Simulation summary

With LC-ωPBE-D3(BJ)/SMD//B3LYP-D4, we obtain for the acidic hydrolysis of the Si-Si bond of SiF3-SiH3 (Si cluster model) by H3O⁺(aq) (3 additional explicit H₂O, etchant at 1 mol L⁻¹, associative reaction path) (remark: this method missed its lab check; probably too high, as the hydronium must stay beside the bond) a Gibbs free energy of the reactant complex relative to the separated reactants at 25 °C of 41.3 kJ/mol, a G_rel of the Si–O bond-forming, H-transfer transition state TS1 (25 °C, zero at separated reactants) of 102.8 kJ/mol, a G(adduct intermediate) − G(separated reactants) at 25 °C of 65.8 kJ/mol, a ΔG(separated reactants → TS2) at 25 °C (H transfer with Si–Si bond breaking) of 184.6 kJ/mol and a free energy of the product complex with respect to the isolated reactants at 25 °C of -49.3 kJ/mol.